Within PET-OMat-S+D3(BJ) (machine-learned potential), Ge substituting for Al (site 4 of 4) in In3Al4As4Sb3 [Cm] (1 in 12) is found to have a substitution energy of 0.72 eV.
Within r2SCAN, the point defect Pd_Al (site 2 of 2) in D022 TaAl3 (1 of 27 replaced) (remark: doubtful) is found to have a substitution energy of -0.29 eV.
Within rev-vdW-DF2, the point defect Bi_Ta in γ′-TaCo3 (1 of 8 replaced) (remark: doubtful: it includes the strain energy of another functional's geometry) is found to have a substitution energy of 3.05 eV.
Hg substituting for Zn (site 2 of 2) in Cd2Zn3S5 [C2] (1 in 9) was studied in PBEsol, where its substitution energy equals 1.31 eV.
Pb substituting for Bi in Pd6CuBi [P4/mmm] (1 in 4) was studied in PET-OMat-S (machine-learned potential), where its substitution energy equals 0.08 eV.
The point defect S_P in rock salt InP (1 of 16 replaced) was studied in r2SCAN, where its substitution energy equals -1.62 eV.
Within r2SCAN, the point defect Ru_Pt in B20 PtAl (1 of 16 replaced) is found to have a substitution energy of 1.42 eV.
Within PBEsol, the point defect B_P (site 1 of 3) in Ta5NbAs3P3 [#156] (1 of 9 replaced) is found to have a substitution energy of 2.55 eV.
Within r²SCAN+D3(BJ), Cd substituting for Si (site 3 of 3) in 6H-SiC [P63mc] (1 in 24) is found to have a substitution energy of 6.02 eV.
Se substituting for S in Zr5Pb3S [P63/mcm] (1 in 4) was studied in PET-OMat-S (machine-learned potential), where its substitution energy equals 0.82 eV.
The point defect S_As in Rb2SrCaAs2 [#115] (1 of 8 replaced) was studied in r²SCAN+D3(BJ) (remark: doubtful: it includes the strain energy of another functional's geometry), where its substitution energy equals -0.63 eV.
Within r2SCAN, the point defect Y_La in CaLaPdCu [#38] (1 of 6 replaced) is found to have a substitution energy of -0.08 eV.